Calculated properties

Crystal  Symmetry  Case  Functional  Work function φ [eV]
(100)-oriented BaY₄Pt₅ surface  Pnma, orthorhombic  -  r2SCAN  1.76
(100)-oriented CsB₂C₄N surface  Amm2, orthorhombic  -  r2SCAN+rVV10  2.05
PtTlPb  P4/mbm  (210) surface  r2SCAN+rVV10  4.01
(0001)-oriented NaMo₃N₄ surface  P3̄m1, trigonal  -  r2SCAN  2.40
(0001)-oriented Ni₁₂Cu₂Al₁₃Ge₂ surface  P3̄m1, trigonal  NM calculation  r2SCAN  4.91
(100)-oriented HfMo₂N₄ surface  Pnnm, orthorhombic  -  r2SCAN  4.70
ScFeB2  Pnma  (112) surface  r2SCAN  4.13
(101̄0)-oriented Ti₃Cr₂Ge₃ surface  P6₃/mcm, hexagonal  -  r2SCAN  4.93
(211)-oriented Nb₂MoGe₂ surface  P4/mbm, tetragonal  -  r2SCAN  4.32
(221)-oriented LiMnPd₂ surface  Fm3̄m, cubic  -  r2SCAN  3.82
(001)-oriented Sc₂InO surface  Cmcm, orthorhombic  -  r2SCAN+rVV10  3.31
(111)-oriented MgNi₄As₂ surface  P4₂/mnm, tetragonal  NM calculation  r2SCAN  4.64
(112)-oriented ZrAl₂Si surface  Pmma, orthorhombic  -  r2SCAN  4.08
(011̄5)-oriented Ta₇Fe₆ surface  R3̄m, rhombohedral  -  r2SCAN  4.06
(113̄)-oriented Ni₅Si₄ surface  P2₁/m, monoclinic  NM calculation  r2SCAN  4.74
Ge2Te2Se  Cmc21  (010) surface  r2SCAN+rVV10  4.70